compound	space group	case	functional	result
trigonal Cu2LaP2	P-3m1, trigonal	-	PBEsol	bulk modulus 107 GPa
SnSi3	Cmcm	-2% biaxial strain in the (001) plane	PET-OMAD-S (machine-learned potential)	volume 22.6 Å³/atom